Simulation summary

Within r²SCAN, Ti3CrIr2 (space group No. 123) is found to have a states at the Fermi level per eV per atom of its element (Ti 3d) of 0.50, a states at the Fermi level per eV per atom of its element (Cr 3d) of 0.62 and a states at the Fermi level per eV per atom of its element (Ir 5d) of 0.45. Y6Cu2N (space group No. 14) was studied in r²SCAN, where its plasma frequency equals 1.50 eV, its rms Fermi velocity equals 1.50 ×10⁵ m/s, its resistivity times mean free path equals 35.5 ×10⁻¹⁶ Ω m², its lowest plasma frequency equals 1.31 eV, its highest plasma frequency equals 1.63 eV and its resistivity times mean free path along best axis equals 29.8 ×10⁻¹⁶ Ω m². Within r²SCAN, Rb2Rh2NpS6 (space group No. 12) is found to have a mean Bader basin volume (Rb) of 27.4 Å³, a mean Bader basin volume (Rh) of 14.2 Å³, a mean Bader basin volume (Np) of 18.8 Å³ and a mean Bader basin volume (S) of 25.9 Å³. PaF5 (space group No. 87) was studied in HSE06, where its calculated least direct gap equals 6.61 eV, its calculated band gap with spin-orbit coupling equals 6.17 eV and its calculated least direct gap with spin-orbit coupling equals 6.23 eV. Within r²SCAN, LaIrZn2 (space group Cmcm) is found to have an electrons per atom (filled shells, La 5d) of 2.6, a band centre from the Fermi level (filled shells, La 5d) of -2.69 eV, an electrons per atom (filled shells, La 4f) of 0.3, a band centre from the Fermi level (filled shells, La 4f) of -1.71 eV, an electrons per atom (filled shells, Ir 5d) of 8.4 and a band centre from the Fermi level (filled shells, Ir 5d) of -2.47 eV. Within r²SCAN+rVV10, KLi2AsBr6 (space group No. 148) is found to have a calculated band gap of 3.45 eV. Within r²SCAN, Bi2PdZrO6 (space group No. 5) is found to have a mean Bader basin volume (Bi) of 18.3 Å³, a mean Bader basin volume (Pd) of 16.3 Å³, a mean Bader basin volume (Zr) of 10.2 Å³ and a mean Bader basin volume (O) of 13.1 Å³. Rb2TlYCl6 (space group No. 14) was studied in r²SCAN+rVV10, where its distance to the next valence band equals 0.00 eV. Within r²SCAN+rVV10, KCuMnTe3 (space group No. 11) is found to have a quadrupole coupling size (Cu) of 7.77 MHz, a highest NQR line (Cu) of 4.14 MHz, a field gradient Vzz (Mn) of 0.70 ×10²¹ V/m², a field gradient's asymmetry (Mn) of 0.58, a quadrupole coupling size (Mn) of 5.57 MHz and a highest NQR line (Mn) of 1.58 MHz. Rb6SbO5Cl (space group No. 216) was studied in r²SCAN+rVV10, where its electron density of states mass equals 0.47 m_e, its effective density of conduction states at 300 K equals 8e+18 per cm³, its distance to the next conduction band equals 1.97 eV, its hole mass equals 43 m_e, its hole density of states mass equals 42 m_e and its effective density of valence states at 300 K equals 6.7e+21 per cm³. Within r²SCAN, Ti4ZnAl3 (space group P4/mmm) is found to have a states at the Fermi level of 0.58 per eV per atom. CsLa2AgS4 (space group No. 63) was studied in r²SCAN+rVV10, where its bulk modulus equals 49 GPa.